Calculated properties

Ba2 Ca4 Hf1 O8 (space group I4/mmm, No. 139) by PBEsol => direction-averaged optical dielectric constant 3.816, directionally averaged long-wavelength refractive index 1.953, refractive index difference n_e − n_o -0.006
Ag1 I5 Zn2 (space group P1, No. 1) by PBEsol (remark: doubtful: it relaxed to a cell whose proportions differ from the given one's by over 8%) => direction-averaged optical dielectric constant 4.760, directionally averaged long-wavelength refractive index 2.182